decomposition of surface-bound SiOH to surface-bound OH and silicon adatom on Ru(10$\bar{1}$5) by RPBE//rev-vdW-DF2 -> transition-state energy relative to the adsorbed reactant 1.04 eV
a-SiO$_2$ with 4.1 OH/nm², etch step (*O)3Si(OH) + HF(g) → (*O)2SiF(OH) + *OH (HF breaking the Si-O back bond, with a neighbouring group of the surface as the proton's relay), site with one Si atom initially bonded to four O atoms (1.59, 1.61, 1.64, 1.65 Å), 1.45 nm² surface cell by transition-state theory on ωB97M-V//r2SCAN+rVV10 with a CCSD(T) cluster correction (remark: r2SCAN+rVV10 missed its lab check on barriers; one patch of a glass that a learned potential made; one site of one small amorphous model; the surface is metastable, as it has a lower form) -> log10(rate/s⁻¹) per free site, from the gas at 1 Torr and 250 °C -2.5, log10(rate/s⁻¹) per free site, from the gas at 1 Torr and 600 °C -0.7, log10 of the rate constant (s⁻¹) from the adsorbed state at 25 °C -7.0, log10 of the rate constant (s⁻¹) from the adsorbed state at 250 °C 1.0, log10 of the rate constant (s⁻¹) from the adsorbed state at 600 °C 5.2
α-gallium mononitride, complex of P on the N site and a F interstitial defect, most favourable atomic arrangement for each defect charge by DD-r2SCAN (remark: not checked against measurements) -> lowest eigenvalue of the elastic dipole tensor in charge state +1, with the Fermi level at the VBM (positive for lattice expansion) 22.7 eV, intermediate principal value of the force dipole tensor (elastic dipole, positive for dilation of the crystal) in the +1 charge state, E$_F$ at the valence band top 29.6 eV, highest principal component of the elastic dipole tensor, P$_{max}$ (charge state +1, Fermi level at the valence band maximum, positive for expansion of the host) 31.6 eV
reaction Ti(N(CH3)2)(Cp)* → Ti(Cp)* + N(CH3)2* on Si/Ti-terminated C54-TiSi2(131) (axes a < b < c) by r2SCAN+rVV10//rev-vdW-DF2 (remark: the same calculation in rev-vdW-DF2 missed its lab check) -> transition-state energy relative to the adsorbed reactant 1.46 eV
Si$_3$Ge (space group P-4m2) in which Sn replaces 6.25% of the Ge atoms (7.5×10²⁰ cm⁻³), ordered alloy, neutral dopants in a periodic supercell, undoped r2SCAN lattice parameters, without SOC by LAK on r2SCAN geometries (remark: not checked against measurements) -> impurity scattering potential for electrons (rms matrix element times cell volume) at q = 0.57 Å⁻¹ and 0.21 eV from the conduction band edge 3 eV Å³
HfO$_2$, polar orthorhombic phase (Pca21), in-plane cell vectors of the polar phase's (001) plane scaled by +3% biaxial strain, own orientation of lowest energy by RPA@r2SCAN on r2SCAN+rVV10 geometries (remark: not checked against measurements) -> energy relative to the polar o-phase (Pca2_1) film -24.7 meV per formula unit
GeSi3 in P-4m2, Na on Si's site, an ordered alloy, on the 2g site with 2 Si + 2 Ge neighbours at a mean 2.38 Å by r2SCAN with HSE06 band edges (remark: a charge may not be stable; a further charge may be stable; this method missed its lab check) -> lowest stable net charge -2 e
amorphous InGaZnO4 (cooled at 270 K/ps), O atom (bonded to 1 In, 1 Ga and 2 Zn; 3.70 Å from the defect) at an O vacancy (charge +2; the missing O was bonded to 1 In and 2 Zn; nearest metals Zn at 2.6 Å, Zn at 2.7 Å, In at 3.1 Å, Zn at 3.5 Å and Ga at 3.6 Å) by LAK on r2SCAN geometries (remark: such values missed their lab check; a learned potential made the glass; includes a lasting rearrangement of the glass) -> ¹⁷O quadrupolar coupling constant C_Q 1.25 MHz
bare W(110), reaction HfCl4 → HfCl3* + Cl* at a full inhibitor layer of 1-hexyne (bound by BuCCH → C6H9* + ½ H2; 5.4 per nm²), 1.48 nm² cell, gas at 10 Pa by transition-state theory on r2SCAN+rVV10 (remark: not checked against measurements; from a constrained structure, not a true saddle; other bonds change too; the inhibitors move aside, over an unknown barrier; the product can fall back, so it assumes a further step that takes 1 s; the top may be a constrained point on the way into the layer; with estimated vibrations) -> common logarithm of the net per-site reaction rate in s⁻¹ at 150 °C, competition from other reactions ignored -27.5, common logarithm of the net per-site reaction rate in s⁻¹ at 250 °C, competition from other reactions ignored -25.0, common logarithm of the net per-site reaction rate in s⁻¹ at 350 °C, competition from other reactions ignored -23.2
gaseous ZnMe(vinyl)⁺, doublet, cation of: methyl(vinyl)zinc by ωB97X-D3(BJ) -> zero-point vibrational energy (ZPVE) 2.033 eV
a-In–Ga–Zn–O with cation ratio In:Ga:Zn = 2:1:1, O atom (bonded to 2 In and 2 Zn at 1.95 to 2.34 Å), quenched sample no. 4, free of defects by r2SCAN with semicore states (remark: such values missed their lab check; a learned potential made the glass) -> ¹⁷O quadrupolar coupling constant C_Q 1.28 MHz
wurtzite Al$_{0.75}$Sc$_{0.25}$N doped with 8.33% Ga on the cation sites, (0001) film, +2% epitaxial strain, one Al$_{32}$Sc$_{12}$Ga$_4$N$_{48}$ SQS supercell by r2SCAN+rVV10 (remark: not checked against measurements) -> static dielectric tensor component ε$_{11}$ = ε$_{22}$ at constant strain (3 ∥ c) 9.53, static dielectric constant along c at fixed strain 13.32
hexagonal lanthanum(III) oxide, La monovacancy, charge 0, spin 1/2, about C1 symmetry, nucleus: La with 8 O at 2.32 to 2.91 Å, 2.84 Å from the atom with the most spin by PBEsol on HSE06 geometries (remark: a lower, rearranged state exists; the state is in doubt) -> Voronoi spin population of the atom 0.001 electrons
the gas-phase ion-pair formation e⁻ + Se(NEtMe)(OH) → Se(OH)⁻ + NEtMe⁺ (rearranged) + e⁻ by ωB97M-V//ωB97X-D3(BJ) (remark: not checked against measurements) -> E$_{th}$ (thermochemical, 0 K) 5.67 eV
the product complex of the gas-phase ligand exchange MoCl4 + AlI3 → MoCl3I + AlClI2, triplet by ωB97M-V//ωB97X-D3(BJ) (remark: not checked against measurements) -> enthalpy at 298 K with respect to the infinitely separated reactants -92.6 kJ/mol
clean cobalt (0001) surface, reaction Hf(NMe2)4 → C8H23HfN4* + H* (by C-H scission; Hf(NMe2)4 = tetrakis(dimethylamido)hafnium) at a full inhibitor layer of aniline (bound by aniline → C6H6N* + ½ H2; 2.0 per nm²), cell footprint 1.47 nm², gas pressure set to 10 Pa by transition-state theory on r2SCAN+rVV10 (remark: not checked against measurements; an unconfirmed saddle; the inhibitors move aside, over an unknown barrier; with estimated vibrations) -> k$_B$ T² d ln k/dT for the reaction from the adsorbed state at 250 °C 0.55 eV, log10 A (s⁻¹), reaction from the adsorbed state, 250 °C 9.9, log10 of the forward rate constant from the adsorbed state (s⁻¹) at 250 °C 4.6, log10(k_−1/s⁻¹) for the reverse step at 250 °C 11.7, log10 of the reaction probability at 250 °C -7.2